Simulation summary

When the (110) surface plane of half-Heusler SnNiTh (SnNiTh termination above SnNiTh) is calculated with r²SCAN, the Δz of surface Th (positive away from the slab center) is -0.04 Å, the Δz of surface Ni (positive away from the slab center) is -0.29 Å and the Δz of surface Sn (positive away from the slab center) is 0.05 Å.
When the (121) surface of Y2ZnS4 (Pnma) (ending in S over 2 S, from the bulk band edges) is calculated with HSE06, the EA is 3.43 eV.